Calculated properties

- orthorhombic GdScO₃: optB88-vdW formation energy -3.82 eV/atom